Crystal; Method; Remark; Result
gas-phase reaction ZrBr3 → ZrBr2 + Br; PBE0-D3(BJ); "not checked against measurements; a ground state's spin is unsure"; "DH_298 (bond dissociation enthalpy) 438.6 kJ mol⁻¹; reaction entropy ΔSr (298 K, 1 bar) 136 J/(mol K)"
gas-phase reaction Te(iBu)Cl → TeCl + iBu; ωB97M-V//PBE0-D3(BJ); spin-orbit coupling is treated only roughly; "DH_298 (bond dissociation enthalpy) 216.3 kJ mol⁻¹; reaction Gibbs energy, ΔrG, at T = 298 K and p = 1 bar 166 kJ mol⁻¹; reaction Gibbs energy, ΔrG, at T = 500 K and p = 1 bar 130 kJ mol⁻¹; reaction Gibbs energy, ΔrG, at T = 700 K and p = 1 bar 94 kJ mol⁻¹"
the gas-phase reaction ZnMeI → ZnI + Me; PBE0-D3(BJ); the same calculation in ωB97M-V missed its lab check; "DH_298 (bond dissociation enthalpy) 289.7 kJ mol⁻¹; reaction entropy ΔSr (298 K, 1 bar) 150 J/(mol K)"
the gas-phase reaction GeCl3(NH2) → GeCl2(NH2) + Cl; PBE0-D3(BJ); -; "DH_298 (bond dissociation enthalpy) 369.5 kJ mol⁻¹; reaction entropy ΔSr (298 K, 1 bar) 138 J/(mol K)"